Crystal & Method & Remark & ΔE for adatom–surface atom exchange [eV] \\
\hline
single Co adatom on Bi-substituted Mo(110) (Bi in 1/4 of the top layer) & r2SCAN+rVV10 & a lower site may have been missed; the adatom is metastable, as it's lower once it enters or rearranges the surface; functionals disagree on its spin; the added element's arrangement is assumed & -1.858 \\